- Ni2CuS6 (C2/m): r2SCAN+D3(BJ) E_f -0.33 eV per atom
- NiCuGaAl (F-43m): LDA E_f -0.35 eV per atom
- MgCd2Sc6In3 (C2/m): r2SCAN E_f -0.43 eV per atom
- Co2AgGe4 (R-3m): PET-OMat-S (machine-learned potential) E_f -0.07 eV per atom
- ZrGa (Cmcm): PET-OMat-S (machine-learned potential) E_f -0.62 eV per atom
- MgZnMo2N4 (P-3m1): PET-OMat-S (machine-learned potential) E_f -0.60 eV per atom
- Cd5BeS3Se3 (P3m1): r2SCAN E_f -0.72 eV per atom
- In2AgSb (Amm2): WC (remark: doubtful: it includes the strain energy of another functional's geometry) E_f 0.07 eV per atom
- BaAuAg (C2/m): SevenNet-l3i5 (machine-learned potential) E_f -0.53 eV per atom
- RbScS2 (P63/mmc): r2SCAN+D3(BJ)+SOC E_f -2.11 eV per atom
- CaRh2Sn7 (I4/mmm): PBEsol E_f -0.43 eV per atom
- SrMg2InGe (I4mm): PET-MAD-S 1.6 (machine-learned potential) E_f -0.47 eV per atom
- Cd5HgSSe5 (P3m1): LDA E_f -0.48 eV per atom
- VRhCoNi (Pmmm): PBEsol E_f -0.28 eV per atom
- Mg2Hg2S3Se (R3m): r2SCAN E_f -0.88 eV per atom
- Pb5Se4Te (I4/m): r2SCAN+rVV10 E_f -0.64 eV per atom
- Be2NiPdO6 (R3): HSE06 E_f -1.26 eV per atom
- InGa4AlP6 (Pmm2): HSE06 E_f -0.50 eV per atom
- Ca4Hf3O10 (I4/mmm): HSE06 E_f -3.36 eV per atom
- Co3Cu2In (C2/m): SevenNet-0 (machine-learned potential) E_f 0.16 eV per atom
- AgIn3P2Se2 (P-4m2): r2SCAN E_f -0.45 eV per atom
- potassium gallium disulfide (KGaS2) (I-42d): LDA E_f -1.11 eV per atom
- AlIn2Ga2N5 (Immm): SevenNet-0 (machine-learned potential) E_f -0.07 eV per atom
- Ta3W2Ru (Cmmm): r2SCAN (remark: doubtful: it includes the strain energy of another functional's geometry) E_f -0.25 eV per atom